## adsorbed WF6 on hydroxylated bixbyite-type Y2O3(111), 3.1 bridging OH/nm², molecular adsorption, coverage 0.52 nm⁻²
rev-vdW-DF2//r2SCAN+rVV10 results
remark: not checked against measurements; a bond of the surface opens
adsorption energy (negative if bound): -2.95 eV

## PH3* on Co/Si-terminated CoSi2(110)
rev-vdW-DF2 results
remark: this method missed its lab check
adsorption energy E_ads (negative = bound): -1.38 eV

## WOI2 adsorbed on W(110)
r2SCAN+rVV10//rev-vdW-DF2 results
remark: the same calculation in rev-vdW-DF2 missed its lab check; some starts fell apart, so it may be short-lived
adsorption energy E_ads (negative = bound): -6.45 eV
energy of formation from W(s), HI(g), H2O(g) and H2(g): -4.98 eV

## HBr adsorbed on fluorinated β-Ga2O3(010) with 2.9 terminal and 8.7 bridging F per nm², molecular adsorption, coverage 0.73 nm⁻²
rev-vdW-DF2//r2SCAN+rVV10 results
remark: not checked against measurements; the surface is metastable, as it has a lower form; at best metastable, as a reacted form is lower in r2SCAN+rVV10
adsorption energy (negative if bound): -0.61 eV

## ClF3 adsorbed on bare monoclinic HfO2(-111), coverage 0.76 per nm², intact
ωB97M-V//r2SCAN+rVV10 results
remark: not checked against measurements; at best metastable, as a reacted form is lower in r2SCAN+rVV10
adsorption energy (negative if bound): -1.32 eV

## N2O adsorbed on bare bixbyite In2O3(111), coverage 0.56 per nm², intact
HSE06-D3//r2SCAN+rVV10 results
adsorption energy (negative if bound): -0.44 eV

## AlMe3 adsorbed on hydroxylated wurtzite ZnO(0001), with 5.6 bridging OH per nm², molecular adsorption, coverage 0.92 nm⁻²
r2SCAN+rVV10 results
remark: not checked against measurements; partly dissociated, with a bond stretched by over 18%; the slab has an unscreened polarization field; counts from the monomer, though the vapour can be largely dimers; at best metastable, as a reacted form is lower in r2SCAN+rVV10; a bond of the surface opens
adsorption energy (negative if bound): -2.31 eV

## HCOOH adsorbed on Si0.5Ge0.5(100)-(2×1), with one H on each dimer atom, coverage 0.82 per nm², intact
rev-vdW-DF2//r2SCAN+rVV10 results
remark: not checked against measurements; one random arrangement of the alloy; at best metastable, as a reacted form is lower in r2SCAN+rVV10
adsorption energy (negative if bound): -0.29 eV

## SiF4 adsorbed on bare Co(0001), coverage 1.19 per nm², intact
vdW-DF2 results
remark: the same calculation in r2SCAN+rVV10 missed its lab check
adsorption energy (negative if bound): -0.21 eV

## Zr(NEtMe)4 adsorbed on TiN(111), with a full layer of NH in the places of the next N, molecular adsorption, coverage 0.68 nm⁻²
rev-vdW-DF2 results
remark: not checked against measurements; an idealized termination
adsorption energy (negative if bound): -0.82 eV

## chd adsorbed on Al-terminated Al3Ti(110), chd: 1,3-cyclohexadiene
RPBE//rev-vdW-DF2 results
remark: the same calculation in rev-vdW-DF2 missed its lab check
adsorption energy E_ads (negative = bound): 0.19 eV
formation energy (reference species: CH4(g), H2(g)): 7.45 eV

## atomic O adsorbed on α-quartz SiO2(0001) with 9.7 geminal silanols per nm², adsorbate density 0.70 nm^-2
RPBE-D3//r2SCAN+rVV10 results
remark: the same calculation in r2SCAN+rVV10 missed its lab check; at best metastable, as a reacted form is lower in r2SCAN+rVV10; a bond of the surface opens
adsorption energy (negative if bound): -1.07 eV
adsorption energy relative to ½ O2: 1.82 eV

## Hf(NMe2)4 adsorbed on bare cubic TaN(100), distorted, molecular adsorption, coverage 0.65 nm⁻²
r2SCAN+rVV10 results
remark: this method missed its lab check; the thin slab distorts; the surface is metastable, as it has a lower form
adsorption energy (negative if bound): -4.03 eV

## SiH4 adsorbed on bare α-Al2O3(1-102), coverage 0.82 per nm², intact
rev-vdW-DF2//r2SCAN+rVV10 results
remark: not checked against measurements
adsorption energy (negative if bound): -0.68 eV

## NO(ads) on Ir(211)
rev-vdW-DF2 results
remark: this method missed its lab check
adsorption energy E_ads (negative = bound): -2.93 eV
formation energy (gas-phase references: NH3, H2O, H2): 1.28 eV

## acetic acid adsorbed on amorphous InGaZnO4 with 6.9 OH per nm², molecular adsorption, coverage 0.86 nm⁻²
rev-vdW-DF2//r2SCAN+rVV10 results
remark: not checked against measurements; one small patch, and a learned potential made the glass; the surface is metastable, as it has a lower form
adsorption energy (negative if bound): -1.14 eV

## atomic chlorine adsorbate on unpassivated AlN(10-10), adsorbate density 1.08 nm^-2
rev-vdW-DF2//r2SCAN+rVV10 results
remark: not checked against measurements
adsorption energy (negative if bound): -3.02 eV
adsorption energy relative to ½ Cl2: -1.60 eV

## HNMe2 adsorbed on hydroxylated monoclinic ZrO2(-111), with 4.5 bridging OH per nm², molecular adsorption, coverage 0.75 nm⁻²
ωB97M-V//r2SCAN+rVV10 results
remark: not checked against measurements
adsorption energy (negative if bound): -1.44 eV

## H2O adsorbed on the NiSi (010) facet terminated by nickel and silicon (b axis shortest, c axis longest)
r2SCAN+rVV10//rev-vdW-DF2 results
remark: the same calculation in rev-vdW-DF2 missed its lab check
adsorption energy E_ads (negative = bound): -0.77 eV

## HI(ads) on β-Si3N4(0001), surface termination 6.0 NH2/nm² + 6.0 NH/nm², molecular adsorption, coverage 0.67 nm⁻²
RPBE-D3//r2SCAN+rVV10 results
remark: not checked against measurements; at best metastable, as a reacted form is lower in r2SCAN+rVV10
adsorption energy (negative if bound): -0.28 eV

## CH2C(OH)CHCO(ads) on Ru(0001)
rev-vdW-DF2 results
remark: this method missed its lab check
adsorption energy E_ads (negative = bound): -3.54 eV
formation energy (gas-phase references: CH4, H2O, H2): 3.49 eV

## SiH2(NMe2)2 adsorbed on bare Si(100), with buckled dimers (p(2×2)), molecular adsorption, coverage 0.85 nm⁻²
rev-vdW-DF2//r2SCAN+rVV10 results
remark: the same calculation in r2SCAN+rVV10 missed its lab check; partly dissociated, with a bond stretched by over 18%
adsorption energy (negative if bound): -2.47 eV

## N2 adsorbate on a Mo/Si-terminated (110) slab of tetragonal MoSi2
r2SCAN+rVV10//rev-vdW-DF2 results
remark: the same calculation in rev-vdW-DF2 missed its lab check
adsorption energy E_ads (negative = bound): -1.01 eV
formation energy (reference species: NH3(g), H2(g)): 0.98 eV

## OH adsorbate on a bare β-Mo2N(001) slab, molecular adsorption, coverage 0.69 nm⁻²
vdW-DF2 results
remark: the same calculation in r2SCAN+rVV10 missed its lab check; the surface is metastable, as it has a lower form
adsorption energy (negative if bound): -3.83 eV